33R-CSi, -1.6% uniaxial strain parallel to [0001]; GFN1-xTB (tight binding); calculated band gap E_g 2.21 eV [measured: unstrained CSi (33R, R3m): band gap 3.0 eV (4.2 K)]
S₂W, two-dimensional crystal, ε = +1% along the shortest lattice translation, zero transverse strain; DFT-PBE; ionisation energy 5.67 eV
Au₂CuGe₃ (space group P3̄m1, no. 164), +0.75% biaxial strain parallel to (0001); DFT-PBE; unit cell dimension a 4.033 Å; lattice constant c 16.10 Å; calculated density 9.886 g/cc; mean nearest-neighbor separation 2.627 Å; d_min(Ge–first shell) 2.590 Å; first-shell Ge bond distance (max.) 2.749 Å
O₆Pb₂TiZr (space group Pmm2, no. 25), +1% biaxial strain parallel to (010); DFT-PBE; unit cell dimension a 4.062 Å; cell parameter along the b axis 7.917 Å; lattice constant c 4.512 Å; calculated density 7.431 g/cc; mean nearest-neighbor separation 2.037 Å; d_min(Pb–first shell) 2.470 Å